Calculated properties

compound, space group, case, functional, remark, result
molybdenum(IV) sulfide, -, "primary knock-on sulfur atom, 2H polytype (3 Mo neighbours), 150-atom box at 0 K on the r2SCAN+rVV10 lattice, knock-on velocity parallel to [-0.18 -0.82 1 0.12], 50° from head-on at a bonded neighbour, clearing the Mo atom 3.9 Å ahead by 0.8 Å", r²SCAN molecular dynamics, -, peak displacement of the struck atom (22.6 eV recoil) 4.34 angstrom; peak displacement of the struck atom (24.8 eV recoil) 5.26 angstrom
InGaAs2, -, "recoiling Ga atom, CuAu-ordered zinc blende structure, bonded to 4 As, 144-atom cell at 0 K, kicked about 3° off [100], 51° from pointing at a bonded neighbour, on a line that passes 1.9 Å from the As atom 4.5 Å ahead", r²SCAN molecular dynamics, -, peak displacement of the struck atom (6.91 eV recoil) 2.96 angstrom; peak displacement of the struck atom (8.29 eV recoil) 3.27 angstrom; peak displacement of the struck atom (9.95 eV recoil) 3.59 angstrom; peak displacement of the struck atom (11.9 eV recoil) 3.90 angstrom; peak displacement of the struck atom (14.3 eV recoil) 4.23 angstrom; peak displacement of the struck atom (15.7 eV recoil) 4.42 angstrom
gallium mononitride, "P6_3mc, #186", "primary knock-on nitrogen atom, WZ, 4 bonds to Ga, 192-atom cell, 0 K, knock-on ≈3° off [11-20], 38° from head-on with a bonded atom, impact parameter b = 0.2 Å to N 3.2 Å ahead", r²SCAN molecular dynamics, "may be off, as a trajectory didn't conserve energy well", peak displacement of the struck atom (14.3 eV recoil) 2.68 angstrom
InGaZnO4, -, "recoiling O atom, layered, Ga/Zn-ordered structure, axes b < a < c, bonded to 1 Ga and 3 In, 182-atom cell at 0 K, kicked along [-1 0.76 0.51], 20° from pointing at a bonded neighbour, on a line that passes 0.8 Å from the In atom 2.1 Å ahead", r²SCAN molecular dynamics, -, peak displacement of the struck atom (11.9 eV recoil) 0.99 angstrom; peak displacement of the struck atom (17.2 eV recoil) 2.00 angstrom; peak displacement of the struck atom (20.6 eV recoil) 2.64 angstrom; peak displacement of the struck atom (24.8 eV recoil) 3.49 angstrom; peak displacement of the struck atom (27.1 eV recoil) 3.65 angstrom
gallium(III) antimonide, "F-43m, #216", "primary knock-on antimony atom, 4-fold coordinated by Ga, 144 atoms in the cell, 0 K, knock-on direction ≈3° from [111] and 68° from an outward bond vector, Ga atom 4.5 Å ahead and 2.3 Å off that line", r²SCAN molecular dynamics, -, peak displacement of the struck atom (6.91 eV recoil) 2.47 angstrom; peak displacement of the struck atom (8.29 eV recoil) 2.75 angstrom; peak displacement of the struck atom (9.95 eV recoil) 3.14 angstrom; peak displacement of the struck atom (10.9 eV recoil) 3.57 angstrom; peak displacement of the struck atom (11.9 eV recoil) 5.79 angstrom; peak displacement of the struck atom (13.1 eV recoil) 5.83 angstrom